Q³ α-cristobalite SiO2(101) surface (4.9 SiOH nm⁻²), band of the O-H stretch of hydrogen-bonded OH bonded to Si (the higher in wavenumber of 2 such; one mode per cell) at the reacting site after the step O-H* + SiMe3(NC4H8) → O-SiMe2(NC4H8)* + CH4, cell area 1.6 nm² | rev-vdW-DF2 (remark: the product may have lower forms) | mean length of the stretching bonds 0.990 Å